{"formula": "CuSi", "sg": "P63/mmc", "xc": "PBEsol+D3(BJ)", "mean Fermi velocity [10⁵ m/s]": 8.071, "energy relative to the Immm structure [meV/atom]": 451.3}
{"formula": "Co6PdGe4", "sg": "P3m1", "xc": "HSE12", "remark": "doubtful", "volume [Å³/atom]": 14}
{"formula": "Nb4Fe5Ge", "sg": "P4/mmm", "xc": "r2SCAN meta-GGA", "magnetic moment [μB/atom]": 0.8}
{"formula": "C6H6In2F2O4", "sg": "P-1", "xc": "r²SCAN+D3(BJ)", "volume [Å³/atom]": 11}